Simulation summary

[SCAN+rVV10] orthorhombic Sn3PbSe2Te2 (Fmm2): energy relative to the composition-weighted average of Pb2SeTe and Sn2SeTe in their Pmm2 forms = 3.054 meV per atom